Calculated properties

MoTe (space group P63/m, hexagonal)
functional: r²SCAN
shear modulus μ: 9 GPa
Young's modulus: 23 GPa

Si5O4N4 (space group Pmc21, orthorhombic)
functional: GGA-PBEsol
shear modulus μ: 82 GPa
Young's modulus: 206 GPa